Calculated properties

We ran r2SCAN on the (110) facet of orthorhombic Sr2Fe3O3Se2 [Pbam] (terminated by a half-occupied layer of Fe over Se, from the bulk band edges) and found that its E_vac − E_VBM is 4.23 eV.
We ran HSE06 on a W–Ba defect pair (W_Hf–Ba_Hf) in monoclinic hafnia (remark: the host may rearrange around Ba_Hf–W_Hf(+3); the host may rearrange around Ba_Hf(+1); a lower state of Ba_Hf(+1) may be missing) and found that its complex binding energy for Fermi level at the host's own trapped hole's level (isolated defects minus complex) is -0.54 eV.